We ran hybrid DFT (HSE06) on a slab cut parallel to the (001) plane of MnGaSn (roughly 12 angstroms thick) and found that its total magnetic moment per atom is 1.20 μB/atom.
When a neutral Pd vacancy (site 5 of 5) in Y3VPd12 (P4/mmm) (32-atom cell, from the pure elements) is calculated with DFT (r2SCAN), the formation enthalpy is 1.75 eV.
When In substituting for Ti (site 1 of 2) in D024 TiPt3 (P63/mmc) (1 in 8) is calculated with BEEF-vdW (remark: doubtful: it includes the strain energy of another functional's geometry), the substitutional energy is 2.23 eV.
When a nanosheet of TaNi₂Te₂ (Pnma, #62) (1L) is calculated with r²SCAN+rVV10, the work function Φ is 4.47 eV.
When the Ba₂AuP(112̄0) surface (R3m, #160) (6.8 Å thick film) is calculated with DFT (LDA) (remark: doubtful: it includes the strain energy of another functional's geometry), the surface energy per unit area is 0.67 J m⁻².
We ran AM05 on ordered Mn₃Si₀.₇₅Ge₀.₂₅ (Pm3̄m, #221) (remark: doubtful: it includes the strain energy of another functional's geometry) and found that its E_f is -0.35 eV/atom.
When B incorporated on the P sublattice (site 1 of 2) in La₅P₄S (C2/m, #12) (1/12 substitution) is calculated with SG4, the DOS near E_F (about ±0.4 eV) is 0.335 states/eV per atom.
When a neutral Ba vacancy in Ba2La2NiTe2O12 (R-3) (38-atom cell) is calculated with DFT (PBEsol) (remark: doubtful), the theoretical width of the largest electronic gap close to E_F is 0.993 eV.